crystal  system  functional  remark  result
aqueous-phase scission of the yttrium–oxygen bond in YF2(H2O)-OY(OH)2(H2O) (a molecular model for Y2O3) by H3PO4  1 M etchant, 3 more waters treated explicitly, bond from the metal to the incoming group forms first  r²SCAN-D4/SMD//B3LYP-D4  this method missed its lab check; rough, as its top isn't a saddle; the metal has fewer neighbors than in many solids, so may react far more easily than its film; the metal may hold too few waters; ωB97M-V's barriers on metals are below measured ones; forms with a further bridge, which can be much lower, were left out  Δ‡G at 25 °C (greatest increase from the reactants or any preceding local minimum) 34.0 kJ mol⁻¹; log10(k_Eyring/s⁻¹) per bond at 25 °C with 1 mol/L etchant 6.8
F⁻-induced scission of the Zr–O bond of Zr(OSiH3)2(OH)-OSiH3 (a model cluster for Zr silicate) in water  1 M etchant, 3 more waters treated explicitly, bond from the metal to the incoming group forms first  ωB97M-V/C-PCM//B3LYP-D4  this method missed its lab check; the metal has fewer neighbors than in many solids, so may react far more easily than its film; the metal may hold too few waters; ωB97M-V's barriers on metals are below measured ones; forms with a further bridge, which can be much lower, were left out  Δ‡G at 25 °C (greatest increase from the reactants or any preceding local minimum) 66.2 kJ mol⁻¹; log10(k_Eyring/s⁻¹) per bond at 25 °C with 1 mol/L etchant 1.2
the aqueous cleavage of the Si-C bond of Si(OH)3-CH3 (a cluster model of a low-k organosilicate) by HF  1 further explicit water, etchant at 1 mol/L, an alternative to the lowest path found, dissociative path  DLPNO-CCSD(T)/CBS//B3LYP-D4 plus ωB97M-V/SMD solvation  this method missed its lab check; rough, as a constrained structure stands in for a saddle  Δ‡G at 25 °C (greatest increase from the reactants or any preceding local minimum) 200.5 kJ mol⁻¹
the aqueous cleavage of the Si-N bond of Si(OSiH3)2(NH2)-NHSiH3 (a cluster model of silicon oxynitride) by OH⁻ with N(CH3)4⁺  3 further explicit waters, etchant at 1 mol/L, its parts already together, an alternative to the lowest path found, associative path  r²SCAN-D4/SMD//B3LYP-D4  this method missed its lab check; ωB97M-V's Si-N barriers are far below those from measured etch rates  Δ‡G at 25 °C (greatest increase from the reactants or any preceding local minimum) 64.5 kJ mol⁻¹
H3PO4-mediated Si–N bond cleavage in the Si(NH2)2(OH)-NHSiH3 cluster model of SiN_x in water  +2 explicit H2O, 1 M etchant, associative route, 2nd alternative to the lowest route found  ωB97M-V/SMD//B3LYP-D4  this method missed its lab check; rough, as a constrained structure stands in for a saddle; ωB97M-V's Si-N barriers are far below those from measured etch rates  Δ‡G at 25 °C (greatest increase from the reactants or any preceding local minimum) 61.5 kJ mol⁻¹
Si-Si back-bond oxidation of edge SiH2-Si on an H-saturated Si10 cluster mimicking a (100) silicon face, by H2O2 and NH3 in water  3 extra waters included explicitly, relative to the preassociated etchant at 1 M, multistep oxidation path  PBE0-D3(BJ)/SMD//B3LYP-D4  this method missed its lab check  Δ‡G at 25 °C (greatest increase from the reactants or any preceding local minimum) 75.9 kJ mol⁻¹; log10 of the per-bond transition state theory rate in s⁻¹ at 25 °C with 1 M preformed etchant complex -0.5
H3PO4-induced Al–O bond scission in Al(OH)2(H2O)-OSi(OH)3 (a cluster representing aluminum silicate) in water  1 M etchant, 3 more waters treated explicitly, bond from the metal to the incoming group forms first  ωB97M-V/SMD//B3LYP-D4  this method missed its lab check; the metal has fewer neighbors than in many solids, so may react far more easily than its film; the metal may hold too few waters; ωB97M-V's barriers on metals are below measured ones; forms with a further bridge, which can be much lower, were left out  Δ‡G at 25 °C (greatest increase from the reactants or any preceding local minimum) 45.9 kJ mol⁻¹; log10(k_Eyring/s⁻¹) per bond at 25 °C with 1 mol/L etchant 4.8
the aqueous cleavage of the In-O bond of InF2(H2O)-OIn(OH)2(H2O) (a cluster model of In2O3) by OH⁻  3 further explicit waters, etchant at 1 mol/L, hydrolysis  PBE0-D3(BJ)/SMD//B3LYP-D4  this method missed its lab check; the metal has fewer neighbors than in many solids, so may react far more easily than its film; the metal may hold too few waters; ωB97M-V's barriers on metals are below measured ones; forms with a further bridge, which can be much lower, were left out  Δ‡G at 25 °C (greatest increase from the reactants or any preceding local minimum) 26.8 kJ mol⁻¹; log10(k_Eyring/s⁻¹) per bond at 25 °C with 1 mol/L etchant 8.1